Q: What does DFT (r2SCAN) give for the Zr-N pair (Zr_Ga–N_O) in monoclinic gallium oxide (lowest-energy configuration for each charge state) (remark: the pair may not be bound; the supercell may bias an open shell's anisotropy; not checked against measurements)?
A: The lowest principal value of the elastic dipole tensor for q = +1, EF = E_VBM (positive = expansive) is 7.3 eV, the P2 (principal elastic dipole components ordered P1 ≤ P2 ≤ P3, positive = expansive), q = +1, EF = E_VBM is 11.9 eV and the maximum principal elastic dipole, charge +1, EF − E_VBM = 0 (positive for expansion) is 14.9 eV.

Q: What does rev-vdW-DF2 give for the band of the antisymmetric Hf-Cl stretch of Cl bonded to Hf (one mode per cell) at the reacting site after the step Mg-O-H* + HfCl4 → Mg-O-HfCl3* + HCl (earlier: MgCp2 binds at O-H and loses Cp as CpH, then H2O replaces the grafted group's Cp with OH, releasing CpH) on hydroxylated (101) face of α-cristobalite SiO2 with 4.9 OH nm⁻² present as single silanols (A_cell = 1.6 nm²) (remark: such values missed their lab check in r2SCAN+rVV10; the product may have lower forms; less sure, as it couples to atoms that were held)?
A: The harmonic frequency ω is 375 cm-1.

Task: estimate the LAK on r²SCAN geometries result for an O atom (bonded to 1 In and 2 Ga at 1.83 to 2.13 Å) in a-InGaZnO4 cooled at a rate of 3 × 10¹² K/s (defect-free, melt-quenched sample 6) (remark: such values missed their lab check; a learned potential made the glass).
Answer: ¹⁷O C_Q 4.48 MHz

Task: estimate the LDA on r²SCAN+rVV10 geometries result for a freestanding ZrO2 membrane with (111) faces and 6 cation layers, derived from the monoclinic P21/c polymorph (bare, doped with 2 N for O and 1 O vacancy per 49 Å² cell, dopants in the outermost cation layer) (remark: the same calculation in r2SCAN+rVV10 missed its lab check).
Answer: ΔE_seg referenced to the centre of the slab (negative favours segregation) -0.572 eV per N

Task: estimate the r²SCAN on r²SCAN+rVV10 geometries result for the reaction W-O + NH3 → W-NH2 + H-O of one molecule with one W-O bond in glassy WO3 (lowest identified by screening such bonds) (remark: barely checked against measurements; a learned potential made the glass; its cells are open ones, with large voids; probably about 0.2 eV too low, to judge by coupled cluster on molecules; the search is unsure in glasses with a metal).
Answer: reaction barrier measured from the free molecule and the empty glass -0.48 eV

Q: What does optB86b-vdW on r²SCAN geometries give for Mn diffusion via vacancies in vanadium nitride (VN) (No. 187) (on the V sublattice, in a pair with one V vacancy) (remark: the same calculation in r2SCAN missed its lab check)?
A: The activation energy of diffusion at a fixed vacancy concentration is 2.42 eV.

Q: What does r²SCAN with HSE06 band edges give for Mo at an interstitial site (Mo_i) in ordered Sc0.125Al0.875N (No. 8) (atomically ordered alloy, growth limit most favourable to defect formation, molybdenum chemical potential of 0 eV measured from the element) (remark: a lower state may be missing; an unsure finite-size correction; not checked against measurements)?
A: The formation energy at the VBM for charge state -4 is 29.95 eV.

Task: estimate the harmonic transition-state theory on optB88-vdW//rev-vdW-DF2 result for the cleavage of CH3OH* into CH2OH* and H* on the (111) face of rhodium predosed with 2.5 Me-amd per square nanometre (1.57 nm² cell, Me-amd: N,N'-dimethylacetamidinate) (remark: the same calculation in rev-vdW-DF2 missed its lab check on clean surfaces' barriers; any barrier to entering the layer is left out).
Answer: log10 of the reactive sticking coefficient at 300 °C, neglecting site blocking by the layer -3.5

Task: estimate the ωB97X-D3(BJ) result for the gas-phase protolysis Ir(acac)3 + CH3OH → Ir(CH3O)(acac)2 + Hacac (Hacac: acetylacetone (enol), acac: acetylacetonate).
Answer: r(Ir–O) for the bond formed in the first product 1.88 Å, Mayer bond index for the Ir-O bond formed in the first product 1.07, net atomic charge of Ir in the first product by Hirshfeld partitioning 0.35 e, new H–O bond length in the second product 1.01 Å and Mayer's bond order for the new hydrogen-oxygen bond in the second-listed product 0.86

Task: estimate the LAK on r²SCAN geometries result for an O atom (bonded to 1 In and 2 Ga at 1.83 to 2.44 Å) in amorphous In-Ga-Zn-O (In:Ga:Zn = 1:4:1) (defect-free, melt-quenched sample 4) (remark: such values missed their lab check; a learned potential made the glass).
Answer: ¹⁷O C_Q 5.51 MHz

Task: estimate the transition-state theory on r²SCAN+rVV10 result for the etch step (*N)3SiF + Cl(g) → (*N)2SiClF + *N• (Cl• breaking the Si-N back bond, from the Si side) on F/NH-terminated a-Si3N4 (4.3 F/nm², 4.3 NH/nm²) (initial Si coordination: F at 1.58, N at 1.73, N at 1.77, N at 1.80 Å, bond broken: 1.80 Å, lateral cell area 1.16 nm²) (remark: this method missed its lab check on barriers; a barrierless path may exist; a lower path may exist; for an etchant aimed at that atom, though a free one may go elsewhere; its edge-sharing tetrahedra may be unusually reactive; one patch of a glass that a learned potential made; one site of one small amorphous model; semilocal DFT tends to lower or remove radicals' barriers; the surface is metastable, as it has a lower form).
Answer: log10 k (k in s⁻¹, reaction from the adsorbed state, 25 °C) 5.3, log10 k (k in s⁻¹, reaction from the adsorbed state, 250 °C) 8.6 and log10 k (k in s⁻¹, reaction from the adsorbed state, 600 °C) 10.4

Q: What does optB88-vdW//rev-vdW-DF2 give for CH3OH(ads) → CH2OH(ads) + H(ads) on Mo(110) at an I precoverage of 6.2 nm⁻² (lateral cell area: 1.12 nm²) (remark: not checked against measurements)?
A: The reaction energy at infinite separation of the adsorbed species is 0.18 eV.

Task: estimate the rev-vdW-DF2 result for H elimination from adsorbed SiH2Cl2 to adsorbed SiHCl2 on Si-terminated RhSi(011) (MnP-type, lattice axes b < a < c) carrying 8.8 Cl/nm² (lateral cell area: 1.58 nm²) (remark: this method missed its lab check on clean surfaces' barriers; the layer rearranges into a higher form than its reference, and a lower one may exist; an adsorbed state may be short-lived).
Answer: activation energy of the reverse reaction from the separately adsorbed products 1.21 eV

Task: estimate the r²SCAN+rVV10 result for a neutral Bi atom on Si's site in 2×2 adatom structure of clean Si(111) (lateral cell area of 1.54 nm²) (remark: the reference's carrier lies at the surface, so it depends on that one's depth).
Answer: mean length of the Bi atom's bonds to the host (in an adatom's place) 2.86 Å, mean length of the Bi atom's bonds to the host (in the top atomic layer (a site that bears an adatom)) 2.79 Å, average Bi bond length to host neighbours at a threefold surface-layer site 2.66 Å, average Bi–host bond length for Bi in the second atomic layer 2.68 Å, mean Bi–host bond length d_avg at a site in the third atomic layer 2.66 Å and mean bond length ⟨d(Bi–host)⟩ for Bi at a site in the 6th atomic layer 2.63 Å

Task: estimate the RPBE//r²SCAN+rVV10 result for the etch step PF3(g) → F (on 1 Si) + PF2 (on 1 Si), with the surface's Si-Si and Si-Si parted, and Si-Si formed (PF3 breaking its P-F bond) on bare Si(111), with adatoms and rest atoms (2×2) (1.54 nm² cell) (remark: not checked against measurements; a lower path may exist).
Answer: Ea from the adsorbed state 0.95 eV, TS energy relative to separated reactants 1.04 eV, activation barrier in the reverse direction 2.25 eV and largest cumulative energy rise between any state and a later one on the reaction pathway 1.04 eV

Task: estimate the harmonic transition-state theory on RPBE//rev-vdW-DF2 result for the reaction AlH(CH3)2* → AlH(CH3)* + CH3* on Al-terminated RuAl(100) precovered with 2.5 (EtCp) per nm² (1.61 nm² cell) (remark: the barrier may be too high, as the path starts above the reactants' lowest state; the layer rearranges into a higher form than its reference, and a lower one may exist; the search may have missed a lower arrangement of the layer; the barrier may be too low, as DFT didn't follow the whole path).
Answer: log10 of the reactive sticking coefficient at 300 °C, neglecting site blocking by the layer -25.1

Task: estimate the transition-state theory on r²SCAN+rVV10 result for a single Cr adatom at an A step (with a square microfacet) of Au(111) (remark: this method missed its lab check on barriers; the prefactor is assumed, and may be tenfold off; only a scale, as the barrier is under 3 kT).
Answer: kex,down per path (T = 400 °C) 1.1e+11 s⁻¹

Q: What does LAK on r²SCAN geometries give for an O atom (neighbours Ga at 1.80 Å (which has 3 O), Ga at 1.84 Å (4 O), Zn at 2.00 Å (4 O); 2.81 Å from the defect) at an O vacancy (charge +1; the missing O was bonded to 2 Ga and 1 Zn; nearest metals Ga at 1.7 Å, Ga at 1.7 Å, Zn at 2.1 Å, Zn at 3.6 Å and Zn at 3.8 Å) in Ga-Zn-O in the amorphous phase (Ga:Zn at. ratio 2:1) (remark: not checked against measurements; a learned potential made the glass; this form is never the stable one in HSE06)?
A: The A_iso(¹⁷O) is -37.3 MHz, the smallest-magnitude principal value of the ¹⁷O hyperfine tensor is -27.3 MHz, the ¹⁷O hyperfine coupling Ayy (intermediate-magnitude principal value) is -27.8 MHz and the principal ¹⁷O HFCC (largest in magnitude) is -56.7 MHz.

Q: What does hybrid DFT (HSE06) give for the H-Ge pair (H_i–Ge_Al) in aluminum nitride (AlN) (charge +1, spin 1/2, about Cs symmetry, nucleus: Al with 4 N at 1.88 to 1.96 Å and 1 H at 1.99 Å, 1.99 Å from the atom with the most spin, mean of 2 alike) (remark: this charge is never the stable one; the isotropic part lacks core polarization)?
A: The isotropic ²⁷Al HFCC is -13.4 MHz and the ²⁷Al anisotropic hyperfine constant b (A∥ = a + 2b) is 1.26 MHz.

Task: estimate the r²SCAN+rVV10 on rev-vdW-DF2 geometries result for an ordered monolayer of the phosphonic acid C10H6F17O3P (R-PO(OH)2 → RPO3H* + ½ H2, R = 1H,1H,2H,2H-perfluorodecyl) on Pd(111) (clean surface) (molecular coverage 2.54 nm⁻², 1 per periodic cell) (remark: this kind of calculation missed its lab check; r2SCAN+rVV10's magnetism here may be an artefact; such changes were mostly too negative; without spin, though the layer may be magnetic).
Answer: work function change upon coating 0.54 eV

Task: estimate the LAK on r²SCAN geometries result for a Zn atom (bonded to 4 O at 1.96 to 2.01 Å) in Ga-Zn-O in the amorphous phase (Ga:Zn at. ratio 1:5) (defect-free, melt-quenched sample 3) (remark: such values missed their lab check; a learned potential made the glass; the sign means little, as η is near 1).
Answer: ⁶⁷Zn NQCC (C_Q) 7.8 MHz

Task: estimate the rev-vdW-DF2 result for the reaction Sc(Me-amd)Cp2* → ScCp2* + Me-amd* on Sc/Si-terminated ScSi(010) (axes c < a < b) (Me-amd: N,N'-dimethylacetamidinate) (remark: this method missed its lab check).
Answer: transition-state energy referenced to the vapor-phase reactant -1.75 eV

Q: What does CCSD(T) with a fixed core hole on r²SCAN+rVV10 geometries give for an N atom (bonded to H and 2 C) of gaseous N,N'-dimethylacetamidine (HMe-amd) (isolated molecule)?
A: The N 1s core-level shift with respect to N bound to 3 H atoms in gaseous NH3 is -0.42 eV.

Task: estimate the DFT (r2SCAN) result for potassium tantalate (KTaO3) (No. 221) (cubic perovskite phase, pure shear stress on the (001) plane in the [110] direction) (remark: past the first instability in r2SCAN).
Answer: ΔV/V0 at shear strain γ = 7% 0.0 %, ΔV/V0 at shear strain γ = 10.5% -0.1 %, ΔV/V0 at shear strain γ = 14% -0.1 %, ΔV/V0 at shear strain γ = 17.5% -0.1 %, ΔV/V0 at shear strain γ = 21% -0.1 % and ΔV/V0 at shear strain γ = 24.5% -0.1 %